First-principles data

Crystal; Case; Theory; Remark; Core-level F 1s binding-energy shift (relative to F bonded to C in gaseous C4F8) [eV]
hydroxylated m-ZrO2(-111) slab with 4.5 bridge-bonded OH per nm² of surface; "F atom (bonded to C; one of 7 alike) of intact adsorbed octafluorocyclobutane, coverage 0.75 per nm²"; PBEsol ΔSCF on r2SCAN+rVV10 geometries; not checked against measurements; -0.59